1. MnFeCoNi in F-43m: DFT (r2SCAN) maximum atomic magnetic moment μ_max 3.61 μB, μ_0M_s 2.35 T, magnitude of the spin polarization at the Fermi level 48 %, min(E_non-FM) − EFM 196 meV per magnetic atom; vs experiment: MnFeCoNi (fcc, Fm-3m): saturation moment per atom 0.19 μB (as-cast, not at 0 K)
2. Nb3SiN in Cmcm, neutral N vacancy: r2SCAN with the RPA's correction RPA-corrected E_f(V_N) 2.20 eV
3. PdHf₄C₃ in R3̄m: DFT (r2SCAN) shear modulus of elasticity 106 GPa, E-modulus 270 GPa
4. Ti₃ZrN(100) slab in Pm3̄m: DFT (r2SCAN) surface energy per unit area 1.67 J/m^2
5. MoAs₂O₆(010) slab in Aea2: r2SCAN+rVV10 electron affinity (semilocal DFT) 5.64 eV, semilocal ionization energy 7.49 eV
6. Al₂InN₃ in Cmc2₁: DFT (r2SCAN) calculated density 4.92 g/cc, decomposition energy ΔEd (compound minus competing phases) 8 meV/atom, E_coh 5.10 eV atom⁻¹
7. AlZnAsS in Pmn2₁: DFT (r2SCAN) heat of formation -0.80 eV atom⁻¹
8. Pt₂Ni₁₃ in P1̄: DFT (r2SCAN) heat of formation 0.04 eV atom⁻¹
9. TeSO₄ in Cc: hybrid DFT (HSE06) magnetic moment 0.00 μB/atom
10. Sc₆As₂S(101̄0) slab in P6̄2m: DFT (r2SCAN) surface energy per unit area 1.08 J/m^2
11. LuS₂H in Cmc2₁: vdW-DF3-opt2 calculated density 4.67 g/cc, decomposition energy ΔEd (compound minus competing phases) 28 meV/atom
12. Zr₂Sr₃O₇(100) slab in I4/mmm: r2SCAN+rVV10 surface energy per unit area 1.22 J/m^2
13. RhSbSe in P213: the study of doping limits (r2SCAN+rVV10, against HSE06's band edges) n-type Fermi-level limit below EC -0.74 eV, p-type pinning level E_pin − E_VBM -0.19 eV
14. Au₂MgF₈ in P2₁/c: hybrid DFT (HSE06) computed direct gap Eg^dir 4.15 eV
15. Bi₄As₂Se₃ in P3̄m1, O in an interstitial position: the study of a defect (r2SCAN+rVV10, against HSE06's band edges) mid-gap defect formation energy in the most favourable chemical-potential limit 1.05 eV, formation energy of the interstitial with the Fermi level at midgap, referenced to the pure element -1.31 eV
16. Sc₆BiS₄ in Cmcm: DFT (r2SCAN) shear modulus of elasticity 43 GPa, E-modulus 112 GPa